Relaxed structures from a DFT study of randomly placed S atoms on Al sites in Al (Fm-3m); 5.8 per 100 lattice sites

They can include metastable forms, forms that only their symmetry keeps from distorting, and reference structures, such as a clean host or a free molecule. Many lattices were held, and may come from another functional. Learned potentials proposed many of the starting structures, and made any amorphous part.

A periodic cell (196 Al and 12 S atoms), relaxed in PBEsol with the lattice free:
208
Lattice="4.0293 -10.077 10.0871 4.0546 -8.0721 -12.1253 14.2153 6.0808 -0.0104" pbc="T T T"
Al 10.082 -4.238 -10.171
Al 14.233 -4.019 -10.162
Al 16.236 -2.032 -10.158
Al 6.075 -8.137 -10.107
Al 8.095 -6.103 -10.091
Al 12.187 -6.1 -10.143
Al 18.26 -4.017 -10.113
S 10.744 -2.646 -8.564
Al 6.069 -6.106 -8.165
Al 6.051 -10.142 -8.078
Al 10.062 -10.062 -8.069
Al 4.073 -8.117 -8.089
Al 8.084 -8.125 -8.143
Al 12.226 -8.09 -8.117
Al 10.181 -6.126 -8.117
Al 14.31 -6.118 -8.113
Al 18.275 -6.055 -8.107
Al 12.387 -4.192 -8.077
Al 16.253 -4.061 -8.114
Al 14.265 -2.045 -8.13
Al 16.304 -0.025 -8.055
S 7.66 -3.423 -7.871
Al 8.157 -6.052 -6.228
Al 6.134 -8.055 -6.084
Al 18.299 -8.048 -6.095
Al 12.251 -6.09 -6.099
Al 16.26 -6.084 -6.076
Al 4.174 -6.039 -6.123
Al 10.229 -4.117 -6.069
Al 14.237 -4.062 -6.061
Al 18.259 -4.079 -6.087
Al 2.173 -4.012 -6.052
Al 6.133 -4.041 -6.119
Al 16.252 -2.098 -6.141
Al 8.246 -1.928 -6.105
Al 6.069 -12.111 -6.022
Al 8.024 -10.092 -6.049
Al 11.87 -9.757 -6.009
Al 14.238 -8.07 -6.043
Al 12.21 -2.026 -6.041
Al 14.24 -0.073 -6.035
Al 10.003 -12.009 -5.926
S 13.55 -11.387 -5.713
S 9.924 -7.727 -5.631
Al 8.203 -4.115 -4.193
Al 6.095 -1.984 -4.242
S 15.82 0.544 -4.214
Al 18.372 -10.018 -4.127
Al 20.332 -8.061 -4.072
Al 18.272 -6.08 -4.059
Al 6.146 -6.014 -4.071
Al 14.231 -6.037 -4.053
Al 12.2 -4.06 -4.062
Al 10.197 -2.014 -4.107
Al 8.204 0.029 -4.062
Al 12.156 0.011 -4.074
Al 10.098 -14.127 -4.049
Al 8.02 -12.051 -3.984
S 5.285 -9.262 -4.008
Al 8.074 -8.11 -4.049
Al 16.281 -8.07 -4.023
Al 12.259 -8.028 -3.962
Al 3.582 -7.652 -4.032
Al 10.215 -6.008 -3.968
Al 16.209 -4.063 -4.038
Al 4.182 -4.009 -4.019
Al 14.209 -2.08 -4.021
Al 14.106 2.154 -4.031
Al 12.113 -12.178 -3.932
Al 10.119 -10.116 -3.924
Al 14.28 -10.034 -3.922
S 17.736 -11.788 -2.624
S 7.706 -2.379 -2.515
Al 2.17 -3.858 -2.154
Al 14.257 -12.184 -2.073
Al 6.048 -12.108 -2.066
Al 12.136 -10.035 -2.053
Al 18.317 -8.097 -2.055
Al 8.14 -6.043 -2.072
Al 18.226 -4.091 -2.06
Al 14.021 -0.123 -2.09
Al 10.101 -16.205 -2.045
Al 8.081 -14.162 -2.037
Al 12.118 -14.192 -2.005
Al 16.184 -14.181 -1.989
Al 10.089 -12.143 -1.963
Al 8.057 -10.074 -2.035
Al 20.34 -10.108 -2.048
Al 16.256 -9.957 -1.968
Al 6.127 -8.008 -2.005
Al 10.139 -8.05 -2.013
Al 14.191 -7.985 -1.971
Al 16.227 -6.08 -2.009
Al 4.115 -6.049 -1.968
Al 12.16 -5.999 -2
Al 6.095 -4.089 -1.99
Al 14.17 -4.05 -2.001
Al 10.124 -4.014 -1.988
Al 12.1 -2.087 -2.015
Al 16.207 -2.109 -1.954
Al 4.161 -1.986 -2.04
Al 6.146 -0.024 -2.036
Al 10.163 -0.048 -2.023
Al 12.201 1.996 -2.01
Al 14.264 4.005 -2.027
S 15.97 0.323 -0.853
S 12.84 -11.38 -0.289
Al 16.368 -12.032 -0.139
Al 6.067 -10.038 -0.066
Al 18.33 -5.994 -0.055
Al 6.109 1.922 -0.055
Al 8.081 -16.181 -0.027
Al 10.124 -14.176 -0.043
Al 8.08 -12.099 -0.036
Al 18.356 -10.071 -0.014
Al 10.068 -10.004 -0.038
Al 4.049 -8.126 -0.029
Al 8.097 -7.998 -0.01
Al 12.151 -8.008 0.007
Al 20.32 -8.037 -0.012
Al 6.056 -6.04 0.023
Al 10.148 -6.036 0.011
Al 14.162 -6.008 0.036
Al 16.2 -4.053 0.02
Al 4.108 -4.002 0.044
Al 12.15 -4.028 0.048
Al 2.05 -2.063 -0.002
Al 6.108 -2.021 -0.002
Al 10.124 -2.027 0.011
Al 8.151 -0.059 -0.016
Al 4.052 -0.036 0.017
Al 12.187 -0.018 0.007
Al 10.168 2.026 -0.02
Al 14.201 2.04 0.01
Al 12.178 4.044 -0.032
Al 14.233 6.023 -0.029
Al 14.478 -9.755 0.066
Al 8.12 -4.048 0.062
Al 14.138 -2.063 0.064
S 16.734 -7.718 0.407
Al 10.023 -11.9 1.898
Al 8.121 -14.099 1.951
Al 6.054 -12.09 1.961
Al 8.017 -9.99 1.98
Al 12.122 -9.989 2.005
Al 6.043 -8.049 1.98
Al 10.115 -8.017 2.026
Al 3.984 -6.066 1.96
Al 8.106 -6.034 2.012
Al 12.159 -6.015 2.037
Al 2.014 -4.076 2.013
Al 18.216 -4.054 1.978
Al 4.044 -2.037 2.011
Al 12.153 -2.027 2.045
Al 16.216 -1.983 1.959
Al 6.111 -0.042 2.015
Al 10.163 -0.02 2.009
Al 14.247 0.005 1.999
Al 12.191 2.004 1.987
Al 16.262 -10.106 2.089
Al 18.382 -8.148 2.144
Al 14.13 -8.017 2.102
Al 16.174 -6.039 2.082
Al 6.066 -4.012 2.05
Al 10.121 -4.022 2.111
Al 14.165 -4.021 2.077
Al 8.114 -2.065 2.071
Al 8.126 -12.066 3.928
Al 6.068 -10.074 4.001
Al 14.212 -10.077 3.972
Al 10.146 -10.027 3.997
Al 4.007 -8.12 4.017
Al 16.247 -8.05 4.034
Al 8.077 -8.049 4.041
Al 12.15 -8.037 4.048
Al 5.955 -6.145 3.976
Al 18.266 -6.058 3.999
Al 10.146 -6.032 4.046
Al 4.026 -4.046 4.042
Al 16.235 -3.997 4.032
Al 14.255 -1.997 4.027
Al 12.236 -0.003 4.003
Al 16.245 0.027 4.047
Al 14.176 -6.004 4.075
Al 12.133 -4.015 4.111
Al 10.172 -2.015 4.093
S 7.571 -4.544 4.556
Al 6.104 -12.028 5.973
Al 8.138 -10.085 6.003
Al 10.144 -8.055 6.039
Al 14.217 -8.043 6.042
Al 14.214 -4.007 6.03
Al 18.259 -4.021 6.039
Al 16.274 -1.996 6.042
Al 6.097 -8.074 6.05
Al 12.154 -6.057 6.053
Al 4.072 -6.046 6.053
Al 16.216 -5.994 6.054
Al 12.253 -1.964 6.052
Al 8.129 -6.169 6.186
Al 12.021 -4.067 7.859
Al 4.082 -8.086 8.038
Al 6.1 -10.123 8.059
Al 8.103 -8.153 8.114
Al 12.204 -8.104 8.059
Al 10.165 -6.124 8.089
Al 14.21 -6.04 8.055
Al 16.276 -4.03 8.056

A periodic cell (196 Al and 12 S atoms), relaxed in PBEsol with the lattice free:
208
Lattice="4.011 -8.0337 -12.0668 -12.2529 4.0607 -8.1464 8.0945 12.0762 -4.0153" pbc="T T T"
Al -0.061 8.021 -24.105
Al -2.134 4.026 -22.197
Al -4.221 2.022 -22.137
Al -0.108 6.077 -22.087
S -3.699 4.736 -20.473
Al -4.234 0.066 -20.176
Al -2.103 2.02 -20.176
Al -6.137 -2.027 -20.148
Al -0.121 4.051 -20.12
Al 1.951 6.069 -20.132
Al 5.973 6.06 -20.14
Al -1.953 6.214 -20.111
Al -0.047 8.217 -20.106
Al -6.139 -4.003 -18.152
Al -8.194 -1.958 -18.192
Al -6.23 0.028 -18.177
Al -2.147 0.041 -18.191
Al 1.906 0.034 -18.153
Al -4.281 2.006 -18.236
Al -0.063 2.015 -18.159
Al 3.834 2.034 -18.234
Al -4.23 6.183 -18.173
Al -2.117 8.086 -18.167
Al -4.165 -1.956 -18.121
Al 6.089 3.997 -18.149
Al 1.951 4.056 -18.139
Al 3.994 6.029 -18.135
Al -0.079 6.055 -18.121
Al 1.949 8.059 -18.144
S -2.628 3.647 -17.773
S -0.037 10.766 -17.428
S 5.675 2.034 -16.71
Al -8.23 0.087 -16.17
Al -4.102 0.073 -16.181
Al -6.185 2.106 -16.16
Al -2.125 6.069 -16.153
Al 4.012 8.05 -16.151
Al -2.142 10.073 -16.152
Al -4.114 -3.996 -16.133
Al -2.102 -1.974 -16.135
Al 1.948 -1.962 -16.128
Al -6.165 -1.947 -16.144
Al -0.068 -0.001 -16.128
Al 3.912 0.041 -16.057
Al -2.062 1.996 -16.133
Al 1.95 2.038 -16.133
Al -0.053 4.064 -16.145
Al 3.957 4.076 -16.086
Al -4.298 4.162 -16.134
Al 8.109 4.155 -16.081
Al 6.014 6.034 -16.13
Al 1.976 6.075 -16.126
Al -4.171 8.105 -16.129
Al -0.09 8.081 -16.147
Al 1.968 10.048 -16.111
Al -0.071 -2.053 -14.166
Al -6.095 0.075 -14.221
Al -0.093 2.037 -14.157
Al -4.128 2.094 -14.197
Al 7.984 2.11 -14.176
Al -2.125 4.061 -14.161
Al -2.214 12.057 -14.161
Al -0.045 -5.996 -14.111
Al -2.068 -4.018 -14.145
Al 1.997 -3.964 -14.1
Al -4.156 -1.989 -14.145
Al 4.025 -1.987 -14.085
Al -2.106 0.001 -14.119
Al 1.933 -0.017 -14.11
Al -8.115 2.042 -14.089
Al 3.968 2.097 -14.118
Al -6.22 4.14 -14.121
Al 1.927 4.075 -14.138
Al 6.031 4.064 -14.114
Al -4.165 6.092 -14.13
Al -0.087 6.094 -14.14
Al 3.978 6.07 -14.103
Al -6.165 8.128 -14.095
Al -2.125 8.059 -14.143
Al 1.956 8.07 -14.126
Al 6.002 8.052 -14.124
Al -4.091 10.034 -14.14
Al -0.106 10.103 -14.095
Al 3.989 10.066 -14.146
Al 5.943 0.033 -14.032
Al 10.119 4.073 -14.011
Al 8.036 6.091 -14.041
Al -10.346 2.035 -12.246
Al 1.85 2.133 -12.183
Al -4.122 4.072 -12.155
Al -0.065 -3.995 -12.105
Al 4.074 -3.943 -12.099
Al -2.1 -2.002 -12.128
Al 1.95 -2.008 -12.09
Al 6.015 -1.953 -12.081
Al -4.138 0.018 -12.144
Al -0.067 -0.008 -12.129
Al -6.085 2.044 -12.139
Al -2.108 2.033 -12.145
Al 6.025 2.068 -12.098
Al -0.129 4.083 -12.143
Al 4.001 4.076 -12.094
Al 8.076 4.087 -12.061
Al -6.218 6.119 -12.107
Al -2.141 6.073 -12.137
Al 1.945 6.065 -12.114
Al 6.026 6.057 -12.091
Al 10.15 6.083 -12.056
Al -4.159 8.064 -12.104
Al -0.103 8.082 -12.135
Al 3.99 8.073 -12.118
Al 8.016 8.077 -12.078
Al -6.185 10.095 -12.097
Al -2.13 10.079 -12.106
Al 1.935 10.061 -12.13
Al -4.153 12.105 -12.097
Al -0.079 12.071 -12.095
Al 1.927 -5.959 -11.981
Al -8.116 4.039 -12.047
Al -2.174 14.046 -12.047
Al -8.219 0.396 -11.798
S 3.543 0.521 -11.697
Al -10.364 4.122 -10.211
Al 1.919 8.084 -10.154
Al 2 -4.039 -10.092
Al -0.098 -2.007 -10.096
Al -6.136 0.005 -10.103
Al -2.079 0.011 -10.127
Al 6.068 0.032 -10.137
Al -4.112 2.017 -10.14
Al -0.07 2.023 -10.144
Al -6.093 4.04 -10.124
Al 1.967 4.031 -10.141
Al -2.109 4.055 -10.137
Al 6.04 4.092 -10.057
Al -8.211 6.046 -10.085
Al -4.139 6.051 -10.115
Al -0.098 6.062 -10.131
Al 3.98 6.079 -10.121
Al 8.175 6.061 -10.104
Al -6.232 8.062 -10.113
Al -2.105 8.067 -10.128
Al 6.005 8.055 -10.088
Al -4.149 10.083 -10.145
Al -0.096 10.092 -10.118
Al 3.963 10.077 -10.12
Al -2.114 12.08 -10.068
Al 1.935 12.075 -10.108
Al -0.078 14.099 -10.101
Al 4.001 -2.004 -10.028
Al 1.887 -0.017 -10.029
Al 4.058 2.145 -9.994
S -8.667 2.491 -9.762
Al 1.91 -2.073 -8.154
Al -4.108 -0.037 -8.155
Al -0.047 4.048 -8.164
Al 6.207 6.053 -8.191
Al 3.894 8.077 -8.158
Al -2.109 -2.007 -8.099
Al 4.132 0.098 -8.138
Al -6.132 2.012 -8.109
Al 1.958 2.026 -8.112
Al -2.119 2.057 -8.102
Al -4.117 4.041 -8.119
Al -6.163 6.064 -8.111
Al -2.103 6.076 -8.111
Al 1.892 6.064 -8.139
Al -4.13 8.055 -8.137
Al -0.088 8.098 -8.096
Al 5.974 10.035 -8.09
Al -2.141 10.066 -8.139
Al 1.947 10.092 -8.143
Al -0.046 12.091 -8.073
Al 3.996 12.055 -8.078
Al -0.146 0.044 -8.043
Al 6.041 2.139 -8.006
Al -8.097 4.084 -8.023
Al 3.948 4.148 -8.047
Al 8.048 8.044 -8.046
S 4.539 6.196 -6.55
S 2.433 -0.428 -6.532
Al -4.157 1.913 -6.187
Al -1.987 4.109 -6.188
Al 2.011 -4 -6.082
Al -2.122 0.036 -6.068
Al -0.093 2.085 -6.064
Al -6.132 4.055 -6.075
Al 1.947 4.076 -6.098
Al -4.143 6.086 -6.1
Al -0.048 6.132 -6.084
Al 2.013 8.094 -6.108
Al 5.946 11.956 -6.082
Al -0.13 -2.043 -6.045
Al 4.071 2.166 -6.032
Al 6.263 7.932 -5.994
Al 8.079 10.051 -6.003
S 4.507 9.403 -5.654
S -3.73 3.636 -4.618
Al 2.008 1.633 -4.398
Al -0.079 -0.061 -4.123
Al 1.983 6.163 -4.141
Al -1.967 2.041 -3.951
Al -0.021 4.093 -4.036
Al 3.925 4.153 -4.033
Al 6.118 10.107 -3.909
Al 3.972 7.988 -3.825
S 2.038 3.277 -2.738
S -0.453 1.552 -1.584

A periodic cell (196 Al and 12 S atoms), relaxed in PBEsol with the lattice free:
208
Lattice="0.152 8.0283 12.1574 -0.0472 -12.0864 8.1339 16.2299 0.1363 0.111" pbc="T T T"
Al 0.005 -1.967 2.106
Al 4.006 -1.912 2.121
Al 8.114 -1.914 2.123
Al 2.037 0.11 2.112
Al 10.168 0.07 2.135
Al 14.247 0.193 2.097
Al 6.089 -0.002 2.198
S 12.656 -2.128 2.76
Al 6.004 -5.805 4.049
Al 3.999 -3.876 4.134
Al 8.074 -3.896 4.122
Al 0.076 0.153 4.069
Al 10.176 2.159 4.14
Al 12.105 -3.993 4.174
Al 16.172 -3.88 4.15
Al 1.976 -1.9 4.153
Al 6.076 -1.934 4.179
Al 10.132 -1.856 4.178
Al 4.09 0.013 4.223
Al 8.142 0.09 4.185
Al 12.191 0.132 4.189
Al 6.141 2.04 4.233
Al 2.147 2.081 4.197
Al 14.267 2.19 4.187
Al 14.391 -1.817 4.392
Al 6.063 -7.874 5.718
Al 3.85 -6.005 5.878
Al 1.928 -8.057 6.029
Al 8.042 -5.877 6.033
Al 1.894 -3.981 5.984
Al 14.12 -7.977 6.131
Al 10.065 -7.922 6.061
Al 12.042 -5.977 6.105
Al 16.109 -5.928 6.108
Al 10.115 -3.831 6.108
Al 14.094 -3.978 6.167
Al 6.063 -3.88 6.206
Al 8.133 -1.893 6.153
Al 12.182 -1.896 6.211
Al 2.137 0.067 6.229
Al 6.145 0.088 6.226
Al 10.186 0.146 6.193
Al 14.127 0.269 6.191
Al 0.094 2.07 6.152
Al 4.149 2.068 6.212
Al 8.175 2.121 6.192
Al 12.182 2.177 6.163
Al 2.14 4.037 6.214
Al 4.06 -1.965 6.342
S 15.726 -1.409 6.69
S 4.875 -8.334 7.65
S 8.338 -8.604 7.707
Al 2.024 -6.012 7.953
Al 10.044 -5.834 7.994
S 4.616 -5.074 7.975
Al 1.855 -2.159 8.039
Al 1.964 -10.096 8.109
Al 12.103 -8.055 8.149
Al 16.187 -8.009 8.071
Al 13.914 -5.994 8.073
Al -0.011 -12.07 8.152
Al 4.002 -12.001 8.207
Al 10.133 -10.1 8.247
Al 14.141 -9.994 8.16
Al 6.569 -6.401 8.214
Al 12.099 -3.977 8.202
Al 16.176 -4.02 8.185
Al 8.125 -3.939 8.2
Al 6.181 -1.892 8.232
Al 10.148 -1.86 8.195
Al 8.186 0.092 8.17
Al 12.211 0.088 8.213
Al 6.178 2.124 8.189
Al 10.23 2.134 8.185
Al 14.333 2.151 8.196
Al 0.121 4.061 8.157
Al 4.168 4.122 8.171
Al 8.214 4.114 8.214
Al 12.288 4.128 8.161
Al 14.081 -1.984 8.323
Al 0.237 0.081 8.28
Al 4.187 0.097 8.286
Al 2.188 2.068 8.264
Al 6.138 -10.162 8.366
S 15.61 -6.246 9.648
Al 3.994 -2.728 9.574
Al 2.517 -8.016 9.709
S 10.322 -7.384 9.731
Al 12.28 2.15 10.139
Al 16.123 -9.891 10.194
Al 13.998 -8.023 10.239
Al 1.867 -4.281 10.151
Al 10.115 -3.91 10.239
Al 12.068 -1.98 10.198
Al 16.195 -1.968 10.245
Al 8.211 -1.89 10.243
Al 6.249 0.105 10.241
Al 14.329 0.167 10.155
Al 0.175 2.073 10.203
Al 8.164 2.146 10.184
Al 4.203 2.18 10.227
Al 2.157 4.13 10.205
Al 10.251 4.147 10.215
Al 14.306 4.144 10.168
Al 6.186 4.157 10.209
Al 4.166 6.118 10.192
Al 8.227 6.129 10.213
Al 12.259 6.132 10.214
Al 4.078 -10.107 10.321
Al 8.088 -10.067 10.34
Al 12.106 -10.058 10.265
Al 4.171 -6.015 10.286
Al 12.14 -5.918 10.301
Al 6.278 -3.907 10.292
Al 14.145 -3.883 10.319
Al 6.174 -8.038 10.391
Al 8.168 -5.969 10.354
S 2.98 -0.726 10.366
S 9.98 0.665 10.697
S 15.75 6.224 10.814
S 0.88 -8.207 11.369
S 12.642 -0.38 11.844
Al 2.017 -2.135 12.11
Al 0.096 -0.034 12.089
Al 4.089 -4.003 12.152
Al 6.148 -1.936 12.243
Al 4.235 0.104 12.224
Al 2.18 2.039 12.176
Al 6.246 2.096 12.248
Al 14.356 2.155 12.231
Al 0.186 4.04 12.217
Al 4.206 4.121 12.243
Al 8.255 4.114 12.217
Al 12.297 4.068 12.19
Al 2.2 6.098 12.245
Al 6.197 6.123 12.226
Al 8.291 8.04 12.242
Al 12.342 8.098 12.216
Al 4.14 -8.038 12.3
Al 8.163 -7.998 12.306
Al 12.171 -7.949 12.317
Al 2.074 -6.108 12.251
Al 6.114 -5.968 12.31
Al 14.229 -5.954 12.301
Al 8.148 -3.969 12.333
Al 12.196 -3.96 12.305
Al 16.269 -4.04 12.289
Al 14.318 -1.986 12.342
Al 8.206 0.033 12.329
Al 10.318 6.114 12.266
Al 10.166 -5.945 12.353
Al 10.145 -2.019 12.354
Al 10.293 2.206 12.409
Al 14.117 6.119 12.519
Al 4.083 -2.002 14.127
Al 2.083 -0.055 14.079
Al 0.045 -6.124 14.205
Al 2.091 -4.065 14.212
Al 10.272 0.074 14.246
Al 0.134 1.982 14.158
Al 4.167 2.095 14.24
Al 8.239 2.142 14.245
Al 12.312 2.096 14.242
Al 2.157 4.061 14.225
Al 6.214 4.151 14.226
Al 6.126 -7.975 14.317
Al 10.153 -7.951 14.324
Al 14.267 -7.935 14.253
Al 4.085 -6.001 14.27
Al 8.13 -5.984 14.322
Al 12.228 -5.944 14.315
Al 6.071 -3.984 14.255
Al 10.177 -3.977 14.336
Al 14.224 -3.929 14.312
Al 8.119 -1.983 14.311
Al 16.288 -1.97 14.28
Al 12.198 -1.936 14.296
Al 6.179 0.094 14.295
Al 14.341 0.124 14.275
Al 14.376 4.059 14.251
Al 10.276 4.2 14.302
Al 4.057 -0.019 16.124
Al 2.063 1.978 16.105
Al 2.07 -2.053 16.162
Al 6.066 -2.003 16.23
Al 8.284 0.098 16.175
Al 12.264 0.087 16.239
Al 10.243 2.124 16.234
Al 2.061 -6.029 16.307
Al 6.12 -5.969 16.319
Al 10.203 -5.971 16.341
Al 14.227 -5.958 16.278
Al 4.1 -4.01 16.258
Al 8.13 -4.028 16.267
Al 16.278 -3.977 16.287
Al 12.194 -3.925 16.297
Al 10.181 -1.945 16.305
Al 14.24 -1.925 16.273
Al 16.305 0.062 16.269
Al 14.307 2.108 16.283
Al 8.098 -2.058 18.121
Al 4.028 -2.018 18.231
Al 2.072 -4.081 18.251
Al 10.19 -3.95 18.335
Al 14.209 -3.942 18.255
Al 16.283 -1.995 18.273
Al 12.202 -1.93 18.321
Al 6.125 -3.941 18.351
